r2SCAN gives triclinic Cs6Sn2Bi5Sb (P1, #1) an average distance d_avg from Bi to the 2 nearest atoms of 3.013 angstrom. HSE06 predicts that Rb3NaAu2BiSb (Pm) has an average distance d_avg from Bi to the 2 nearest atoms of 2.742 angstrom. HSE06 gives monoclinic Ba2ZnAsBi (P2_1/m, #11) an average distance d_avg from Bi to the 2 nearest atoms of 2.796 angstrom.